Calculated properties

According to PET-OMAD-S (machine-learned potential), AlCu (P4/mmm) (remark: doubtful: the cell and its end members may not have kept one structure) has a ΔE_mix vs. Fm3̄m Cu and Fm3̄m Al of -175.1 meV atom⁻¹.